Relaxed structures from a DFT study of these cases:
- a 2-atom Rh cluster on Mo(110), with half a layer of O in threefold hollows (2×1)
- a single Rh adatom on Mo(110), with half a layer of O in threefold hollows (2×1)
- a 3-atom Rh cluster on Mo(110), with half a layer of O in threefold hollows (2×1)

They can include metastable forms and reference structures, such as a clean host or a free molecule. Learned potentials proposed many of the starting structures, and made any amorphous part.

A slab (Mo64O8Rh), relaxed in r2SCAN+rVV10 with the first 32 atoms held:
73
Lattice="10.8912 0 0 -3.6304 10.2683 0 0 0 26.3" pbc="T T F"
Mo 0.908 1.284 2
Mo 3.63 1.284 2
Mo 6.353 1.284 2
Mo 9.076 1.284 2
Mo 0 3.851 2
Mo 2.723 3.851 2
Mo 5.446 3.851 2
Mo 8.168 3.851 2
Mo -0.908 6.418 2
Mo 1.815 6.418 2
Mo 4.538 6.418 2
Mo 7.261 6.418 2
Mo -1.815 8.985 2
Mo 0.908 8.985 2
Mo 3.63 8.985 2
Mo 6.353 8.985 2
Mo 0 0 4.223
Mo 2.723 0 4.223
Mo 5.446 0 4.223
Mo 8.168 0 4.223
Mo -0.908 2.567 4.223
Mo 1.815 2.567 4.223
Mo 4.538 2.567 4.223
Mo 7.261 2.567 4.223
Mo -1.815 5.134 4.223
Mo 0.908 5.134 4.223
Mo 3.63 5.134 4.223
Mo 6.353 5.134 4.223
Mo -2.723 7.701 4.223
Mo 0 7.701 4.223
Mo 2.723 7.701 4.223
Mo 5.446 7.701 4.223
Mo 3.609 1.293 6.445
Mo 9.072 1.294 6.444
Mo 2.7 3.873 6.443
Mo 8.151 3.864 6.422
Mo -0.91 6.4 6.431
Mo 1.779 6.441 6.446
Mo 7.236 6.425 6.438
Mo 6.342 8.996 6.447
Mo 0.889 1.305 6.463
Mo 6.36 1.318 6.46
Mo -0.008 3.856 6.486
Mo 5.431 3.865 6.482
Mo 4.51 6.434 6.47
Mo -1.824 8.993 6.475
Mo 0.902 8.996 6.453
Mo 3.62 8.999 6.498
Mo 4.454 2.648 8.64
Mo 9.882 2.602 8.63
Mo 8.959 5.203 8.61
Mo 3.504 5.286 8.625
Mo 8.13 7.709 8.555
Mo -0.9 10.243 8.599
Mo 8.124 0.028 8.66
Mo 10.835 0.03 8.712
Mo 5.363 0.152 8.668
Mo 1.836 2.542 8.692
Mo 7.275 2.573 8.688
Mo 0.902 5.114 8.699
Mo 6.348 5.106 8.688
Mo -0.039 7.676 8.716
Mo 5.438 7.707 8.724
Mo 2.616 7.796 8.697
O 1.414 0.907 9.831
O 0.386 3.471 9.798
O 5.821 3.493 9.823
O 4.953 6.045 9.824
O -0.586 6.064 9.827
O 6.908 8.622 9.843
O 4.044 8.662 9.843
O 6.811 0.989 9.854
Rh 0.902 9.018 10.486

A slab (Mo64O8Rh), relaxed in RPBE with the first 32 atoms held:
73
Lattice="10.8912 0 0 -3.6304 10.2683 0 0 0 26.3" pbc="T T F"
Mo 0.908 1.284 2
Mo 3.63 1.284 2
Mo 6.353 1.284 2
Mo 9.076 1.284 2
Mo 0 3.851 2
Mo 2.723 3.851 2
Mo 5.446 3.851 2
Mo 8.168 3.851 2
Mo -0.908 6.418 2
Mo 1.815 6.418 2
Mo 4.538 6.418 2
Mo 7.261 6.418 2
Mo -1.815 8.985 2
Mo 0.908 8.985 2
Mo 3.63 8.985 2
Mo 6.353 8.985 2
Mo 0 0 4.223
Mo 2.723 0 4.223
Mo 5.446 0 4.223
Mo 8.168 0 4.223
Mo -0.908 2.567 4.223
Mo 1.815 2.567 4.223
Mo 4.538 2.567 4.223
Mo 7.261 2.567 4.223
Mo -1.815 5.134 4.223
Mo 0.908 5.134 4.223
Mo 3.63 5.134 4.223
Mo 6.353 5.134 4.223
Mo -2.723 7.701 4.223
Mo 0 7.701 4.223
Mo 2.723 7.701 4.223
Mo 5.446 7.701 4.223
Mo 0.89 1.303 6.506
Mo 3.607 1.295 6.487
Mo 6.359 1.316 6.502
Mo 9.071 1.293 6.485
Mo -0.007 3.854 6.533
Mo 2.696 3.875 6.483
Mo 5.43 3.864 6.525
Mo 8.148 3.864 6.459
Mo -0.911 6.401 6.473
Mo 1.776 6.443 6.488
Mo 4.509 6.434 6.513
Mo 7.233 6.426 6.477
Mo -1.825 8.993 6.514
Mo 0.9 8.998 6.497
Mo 3.619 8.998 6.546
Mo 6.34 8.997 6.489
Mo 8.125 7.713 8.629
Mo 8.119 0.031 8.74
Mo 5.358 0.16 8.75
Mo 9.878 2.607 8.706
Mo 4.447 2.66 8.714
Mo 8.951 5.204 8.68
Mo 3.499 5.293 8.698
Mo -0.909 10.249 8.676
Mo 10.833 0.031 8.792
Mo 1.822 2.543 8.77
Mo 7.263 2.577 8.764
Mo 0.887 5.121 8.78
Mo 6.333 5.111 8.766
Mo -0.048 7.686 8.791
Mo 5.431 7.714 8.806
Mo 2.61 7.807 8.783
O 1.421 0.901 9.949
O 0.388 3.475 9.916
O 5.822 3.493 9.937
O 4.948 6.044 9.94
O -0.606 6.074 9.938
O 6.822 0.994 9.968
O 6.924 8.613 9.958
O 4.045 8.661 9.959
Rh 0.875 9.028 10.61

A slab (Mo64O8Rh), relaxed in PBEsol with the first 32 atoms held:
73
Lattice="10.8912 0 0 -3.6304 10.2683 0 0 0 26.3" pbc="T T F"
Mo 0.908 1.284 2
Mo 3.63 1.284 2
Mo 6.353 1.284 2
Mo 9.076 1.284 2
Mo 0 3.851 2
Mo 2.723 3.851 2
Mo 5.446 3.851 2
Mo 8.168 3.851 2
Mo -0.908 6.418 2
Mo 1.815 6.418 2
Mo 4.538 6.418 2
Mo 7.261 6.418 2
Mo -1.815 8.985 2
Mo 0.908 8.985 2
Mo 3.63 8.985 2
Mo 6.353 8.985 2
Mo 0 0 4.223
Mo 2.723 0 4.223
Mo 5.446 0 4.223
Mo 8.168 0 4.223
Mo -0.908 2.567 4.223
Mo 1.815 2.567 4.223
Mo 4.538 2.567 4.223
Mo 7.261 2.567 4.223
Mo -1.815 5.134 4.223
Mo 0.908 5.134 4.223
Mo 3.63 5.134 4.223
Mo 6.353 5.134 4.223
Mo -2.723 7.701 4.223
Mo 0 7.701 4.223
Mo 2.723 7.701 4.223
Mo 5.446 7.701 4.223
Mo 0.887 1.304 6.44
Mo 3.609 1.294 6.427
Mo 6.359 1.321 6.436
Mo 9.072 1.295 6.422
Mo 2.699 3.876 6.423
Mo 8.15 3.865 6.4
Mo -0.914 6.4 6.408
Mo 1.777 6.443 6.426
Mo 4.507 6.438 6.446
Mo 7.232 6.426 6.417
Mo 0.9 8.996 6.437
Mo 6.341 8.998 6.425
Mo -0.01 3.854 6.463
Mo 5.427 3.869 6.457
Mo -1.827 8.994 6.453
Mo 3.617 9.002 6.474
Mo 8.124 7.714 8.518
Mo 8.117 0.035 8.616
Mo 5.368 0.17 8.63
Mo 1.825 2.543 8.642
Mo 7.262 2.583 8.639
Mo 9.885 2.609 8.588
Mo 4.457 2.665 8.597
Mo 0.892 5.116 8.649
Mo 6.336 5.114 8.644
Mo 8.962 5.209 8.567
Mo 3.51 5.301 8.583
Mo -0.907 10.247 8.56
Mo 10.836 0.032 8.672
Mo -0.053 7.671 8.67
Mo 5.425 7.717 8.681
Mo 2.613 7.813 8.657
O 1.415 0.908 9.782
O 6.82 0.998 9.808
O 0.399 3.47 9.75
O 5.833 3.497 9.78
O -0.569 6.048 9.778
O 4.959 6.048 9.783
O 6.905 8.62 9.792
O 4.044 8.668 9.798
Rh 0.892 9.025 10.416

A slab (Mo64O8Rh2), relaxed in r2SCAN+rVV10 with the first 32 atoms held:
74
Lattice="10.8912 0 0 -3.6304 10.2683 0 0 0 26.3" pbc="T T F"
Mo 0.908 1.284 2
Mo 3.63 1.284 2
Mo 6.353 1.284 2
Mo 9.076 1.284 2
Mo 0 3.851 2
Mo 2.723 3.851 2
Mo 5.446 3.851 2
Mo 8.168 3.851 2
Mo -0.908 6.418 2
Mo 1.815 6.418 2
Mo 4.538 6.418 2
Mo 7.261 6.418 2
Mo -1.815 8.985 2
Mo 0.908 8.985 2
Mo 3.63 8.985 2
Mo 6.353 8.985 2
Mo 0 0 4.223
Mo 2.723 0 4.223
Mo 5.446 0 4.223
Mo 8.168 0 4.223
Mo -0.908 2.567 4.223
Mo 1.815 2.567 4.223
Mo 4.538 2.567 4.223
Mo 7.261 2.567 4.223
Mo -1.815 5.134 4.223
Mo 0.908 5.134 4.223
Mo 3.63 5.134 4.223
Mo 6.353 5.134 4.223
Mo -2.723 7.701 4.223
Mo 0 7.701 4.223
Mo 2.723 7.701 4.223
Mo 5.446 7.701 4.223
Mo 9.072 1.292 6.433
Mo 8.157 3.869 6.414
Mo -0.905 6.393 6.432
Mo 7.24 6.43 6.426
Mo -1.836 8.974 6.446
Mo 6.328 8.992 6.43
Mo 0.895 1.288 6.476
Mo 3.607 1.303 6.489
Mo 6.351 1.33 6.467
Mo 0.005 3.845 6.477
Mo 2.704 3.857 6.453
Mo 5.453 3.89 6.453
Mo 1.786 6.444 6.456
Mo 4.499 6.44 6.468
Mo 0.886 9 6.472
Mo 3.609 9.002 6.489
Mo 8.104 7.701 8.538
Mo 9.909 2.602 8.605
Mo 8.98 5.202 8.605
Mo 3.536 5.256 8.625
Mo 8.107 0.034 8.651
Mo 10.795 0.02 8.697
Mo 5.359 0.177 8.694
Mo 7.293 2.594 8.677
Mo 4.538 2.796 8.693
Mo 0.936 5.077 8.694
Mo 6.368 5.153 8.673
Mo -0.049 7.633 8.715
Mo 5.421 7.706 8.717
Mo 2.601 7.885 8.714
Mo -0.971 10.13 8.655
Mo 1.877 2.435 8.792
O 0.437 3.429 9.795
O -0.551 6.002 9.823
O 4.943 6.059 9.826
O 6.887 8.605 9.832
O 1.287 0.774 9.91
O 6.834 1.011 9.855
O 5.976 3.586 9.874
O 4.052 8.682 9.857
Rh 3.744 1.399 10.418
Rh 0.84 8.944 10.512

A slab (Mo64O8Rh2), relaxed in RPBE with the first 32 atoms held:
74
Lattice="10.8912 0 0 -3.6304 10.2683 0 0 0 26.3" pbc="T T F"
Mo 0.908 1.284 2
Mo 3.63 1.284 2
Mo 6.353 1.284 2
Mo 9.076 1.284 2
Mo 0 3.851 2
Mo 2.723 3.851 2
Mo 5.446 3.851 2
Mo 8.168 3.851 2
Mo -0.908 6.418 2
Mo 1.815 6.418 2
Mo 4.538 6.418 2
Mo 7.261 6.418 2
Mo -1.815 8.985 2
Mo 0.908 8.985 2
Mo 3.63 8.985 2
Mo 6.353 8.985 2
Mo 0 0 4.223
Mo 2.723 0 4.223
Mo 5.446 0 4.223
Mo 8.168 0 4.223
Mo -0.908 2.567 4.223
Mo 1.815 2.567 4.223
Mo 4.538 2.567 4.223
Mo 7.261 2.567 4.223
Mo -1.815 5.134 4.223
Mo 0.908 5.134 4.223
Mo 3.63 5.134 4.223
Mo 6.353 5.134 4.223
Mo -2.723 7.701 4.223
Mo 0 7.701 4.223
Mo 2.723 7.701 4.223
Mo 5.446 7.701 4.223
Mo 8.153 3.869 6.449
Mo 0.897 1.288 6.521
Mo 3.607 1.305 6.539
Mo 6.35 1.326 6.511
Mo 9.071 1.292 6.473
Mo 0.004 3.844 6.524
Mo 2.7 3.859 6.496
Mo 5.452 3.888 6.494
Mo -0.907 6.395 6.471
Mo 1.781 6.444 6.496
Mo 4.498 6.439 6.509
Mo 7.238 6.433 6.464
Mo -1.835 8.979 6.486
Mo 0.884 9.003 6.52
Mo 3.606 9.001 6.534
Mo 6.327 8.992 6.469
Mo 8.1 7.705 8.606
Mo 8.104 0.033 8.728
Mo 9.904 2.614 8.681
Mo 6.354 5.152 8.745
Mo 8.976 5.199 8.674
Mo 3.527 5.267 8.7
Mo -0.973 10.149 8.745
Mo 10.79 0.017 8.771
Mo 5.352 0.187 8.791
Mo 7.286 2.597 8.752
Mo 4.527 2.797 8.769
Mo 0.917 5.086 8.774
Mo -0.056 7.649 8.789
Mo 5.412 7.711 8.795
Mo 2.596 7.882 8.799
Mo 1.859 2.446 8.873
O 0.43 3.441 9.921
O -0.574 6.017 9.934
O 4.942 6.055 9.938
O 6.898 8.594 9.944
O 1.267 0.774 10.022
O 6.856 1.016 9.971
O 5.987 3.587 9.985
O 4.05 8.678 9.971
Rh 3.755 1.422 10.562
Rh 0.839 8.923 10.648

A slab (Mo64O8Rh2), relaxed in PBEsol with the first 32 atoms held:
74
Lattice="10.8912 0 0 -3.6304 10.2683 0 0 0 26.3" pbc="T T F"
Mo 0.908 1.284 2
Mo 3.63 1.284 2
Mo 6.353 1.284 2
Mo 9.076 1.284 2
Mo 0 3.851 2
Mo 2.723 3.851 2
Mo 5.446 3.851 2
Mo 8.168 3.851 2
Mo -0.908 6.418 2
Mo 1.815 6.418 2
Mo 4.538 6.418 2
Mo 7.261 6.418 2
Mo -1.815 8.985 2
Mo 0.908 8.985 2
Mo 3.63 8.985 2
Mo 6.353 8.985 2
Mo 0 0 4.223
Mo 2.723 0 4.223
Mo 5.446 0 4.223
Mo 8.168 0 4.223
Mo -0.908 2.567 4.223
Mo 1.815 2.567 4.223
Mo 4.538 2.567 4.223
Mo 7.261 2.567 4.223
Mo -1.815 5.134 4.223
Mo 0.908 5.134 4.223
Mo 3.63 5.134 4.223
Mo 6.353 5.134 4.223
Mo -2.723 7.701 4.223
Mo 0 7.701 4.223
Mo 2.723 7.701 4.223
Mo 5.446 7.701 4.223
Mo 6.352 1.336 6.439
Mo 9.07 1.295 6.412
Mo 2.705 3.857 6.437
Mo 5.451 3.896 6.427
Mo 8.156 3.874 6.392
Mo -0.907 6.392 6.411
Mo 1.783 6.445 6.436
Mo 4.495 6.445 6.443
Mo 7.235 6.433 6.404
Mo -1.838 8.971 6.421
Mo 6.326 8.996 6.411
Mo 0.894 1.286 6.454
Mo 3.606 1.3 6.477
Mo 0.004 3.841 6.452
Mo 0.881 9.001 6.455
Mo 3.605 9.007 6.462
Mo 8.095 7.698 8.503
Mo 8.097 0.039 8.611
Mo 7.285 2.608 8.632
Mo 9.912 2.608 8.564
Mo 0.925 5.066 8.643
Mo 6.359 5.168 8.629
Mo 8.981 5.196 8.562
Mo 3.542 5.282 8.587
Mo -0.986 10.114 8.613
Mo 10.782 0.012 8.656
Mo 5.36 0.219 8.651
Mo 1.875 2.428 8.747
Mo 4.552 2.832 8.654
Mo -0.064 7.612 8.672
Mo 5.404 7.721 8.672
Mo 2.588 7.906 8.672
O 0.448 3.417 9.747
O 6.845 1.024 9.811
O 5.995 3.6 9.836
O -0.536 5.98 9.776
O 4.955 6.068 9.787
O 6.884 8.601 9.787
O 4.044 8.689 9.811
O 1.292 0.763 9.857
Rh 3.728 1.408 10.347
Rh 0.809 8.976 10.431
